Calculated properties

single Ru adatom at a close-packed step of fcc Co(100) / transition-state theory on r²SCAN+rVV10 with RPBE's prefactor (remark: this method missed its lab check on barriers; the adatom is metastable, as it's lower once it enters or rearranges the surface; the prefactor is assumed, and may be tenfold off) / step-edge exchange rate per path for adatom descent at 25 °C 18 s⁻¹ / step-edge exchange rate per path for adatom descent at 100 °C 3100 s⁻¹ / step-edge exchange rate per path for adatom descent at 250 °C 1.1e+06 s⁻¹ / step-edge exchange rate per path for adatom descent at 400 °C 2.9e+07 s⁻¹